DFT results

Compound, Space group, Case, Theory, Strain energy per atom [meV per atom], Mean biaxial stress (tension positive) [GPa]
In2SbBi, P4mm, +0.75% biaxial strain in the (001) plane, PBE+D3(BJ), 0.762, 0.462
In3AlSb4, No. 25, -1.5% biaxial strain parallel to (100), SevenNet-0 (machine-learned potential), 2.800, -0.852